## PBr<sub>5</sub> (No. 57)
hybrid DFT (HSE06) results
calculated min. direct gap: 2.745 eV

## InSb<sub>3</sub>S<sub>6</sub> (No. 11)
HSE06+D3(BJ) results
calculated min. direct gap: 1.346 eV

## In3GaP3Sb (Amm2), (010) surface, 16.7 Å film
DFT (r2SCAN) results
calculated min. direct gap: 0.484 eV

## SnSrRb<sub>2</sub>Te<sub>4</sub>(100) surface (No. 121), film thickness 13.0 Å
hybrid DFT (HSE06) results
calculated min. direct gap: 2.130 eV